Computed values

Cd$_{2}$CuO$_{3}$ (Immm), start: HSE06
functional: spin-polarised G₀W₀@HSE06
margin from the conduction edge up to the lowest empty d level by G0W0 from HSE06: 2.05 eV

Rh$_{2}$Ga$_{2}$MnCu$_{3}$O$_{9}$ (P-6m2)
functional: r2SCAN+U
computed band gap: 0.6 eV